DFT results

| Formula | Symmetry | System | Functional | Remark | Result |
|---|---|---|---|---|---|
| RuO4(a) → RuO3(a) + O(a) on Al-terminated RuAl(100) predosed to a coverage of 16.7 H atoms/nm² | - | cell cross-section 1.07 nm^2 | harmonic transition-state theory on r2SCAN+rVV10//rev-vdW-DF2 | the same calculation in rev-vdW-DF2 missed its lab check on clean surfaces' barriers; the saddle has no imaginary mode on a rigid slab; the surface itself rearranges; the layer rearranges into a higher form than its reference, and a lower one may exist; may be too fast, as any rise to the separated fragments isn't counted | log10 of the reactive sticking coefficient at 300 °C, neglecting site blocking by the layer 0.0 |
| zinc-blende GaAs | F-43m | B on Ga's site next to a vacancy of As, charge 0, spin 1/2, about Cs symmetry, nucleus: Ga with 4 As at 2.45 to 2.47 Å, 3.63 Å from the atom with the most spin, mean of 3 alike | HSE06 | this charge is never the stable one; the isotropic part lacks core polarization | ⁶⁹Ga isotropic hyperfine coupling 324 MHz; ⁶⁹Ga anisotropic hyperfine parameter b (A∥ = a + 2b) 8.13 MHz |